Computed values

PBEsol ΔSCF on HSE06 geometries predicts that a Si atom (bonded to 4 O at 1.60 to 1.65 Å; 4.8 Å from the defect's centre; 3.0 Å into the amorphous SiO2 from the interface) at interstitial H (charge +1; 4.8 Å into the amorphous SiO2 from the interface) in a stack of SiO2/Si0.5Ge0.5(001) strained to Si (remark: atoms' shifts narrowly missed their lab check; one small model of the interface; the alloy is an ordered stand-in; the frozen core made Si's shifts 12% too large in test molecules; includes this model's interface dipole) has a core-level Si 2p binding-energy shift (relative to the mean line inside the Si0.5Ge0.5 without the defect) of 4.17 eV, an initial-state part of the Si 2p shift (relative to the mean line inside the Si0.5Ge0.5 without the defect) of 2.00 eV and a final-state (screening) part of the Si 2p shift (relative to the mean line inside the Si0.5Ge0.5 without the defect) of 2.17 eV.
HSE06 ΔSCF on r2SCAN+rVV10 geometries gives a C atom (bonded to 2 H, O and C) of intact adsorbed EtOH on amorphous HfO2 surface at a coverage of 6.7 OH per nm² (0.84 nm⁻² coverage) (remark: not checked against measurements; one small patch, and a learned potential made the glass) a core-level C 1s binding-energy shift (relative to C bonded to 2 H, O and C in gaseous EtOH) of -0.89 eV.